Computed values

At the r²SCAN+rVV10 level, a neutral antimony-site vacancy in TbRhSb (Pnma, no. 62) (remark: 4f moments left out) shows a change of the net moment by a vacancy of 0.00 μB.